Simulation summary

Calculations on ordered Sr0.5Ca0.5CuSi (space group No. 99) with HSE12s+SOC yield a density of states within about 0.2 eV of the Fermi level of 0.400 states/eV per atom.
Calculations on Ca2PI (space group No. 166) with DFT (LDA) yield a shear modulus (Hill average) of 25.84 GPa, a Young's modulus (Hill average) of 64.10 GPa, an elastic constant C11 of 83.59 GPa, an elastic constant C12 of 23.73 GPa and an elastic constant C13 of 23.93 GPa.
With DFT-HSE06, we obtain for Cs3KAu2P2 (space group Pm) (on the lattice of Cs3KAg2P2) a calculated smallest direct gap of 1.364 eV.
With DFT-r2SCAN, we obtain for ZrPt3B (space group No. 221) a density of 14.82 g/cm³, a mean distance to the nearest neighbour of 2.304 Å, a lattice constant a of 4.255 Å and a mean distance from the Pt site to its 2 nearest neighbours of 2.127 Å.
With DFT-PBEsol, we obtain for TiSnS4 (space group No. 82) an energy of formation of -0.68 eV/atom.
Calculations on Cd2CoSn (space group No. 194) with MACE-MPA-0 (machine-learned potential) (remark: without LO-TO splitting) yield a top optical phonon of 179 cm-1.
Calculations on ordered NaCl0.5Br0.5 (space group No. 166) with DFT-HSE06 yield a density of 2.712 g/cm³, a mean distance to the nearest neighbour of 2.888 Å, a lattice constant a of 4.119 Å, a lattice constant c of 20.17 Å and a mean distance from the Na site to its 6 nearest neighbours of 2.913 Å.
With HISS, we obtain for ordered In0.5Al1.5NP (space group No. 156) a mean electron mass of 0.23 m_e.